First-principles data

Task: estimate the r2SCAN+SOC result for Cl3F3RaSn (space group P1) (remark: doubtful: the cell and its end members may not have kept one structure).
Answer: energy of mixing from RaSnF6 and RaSnCl6 in the R-3 structure 27.29 meV/atom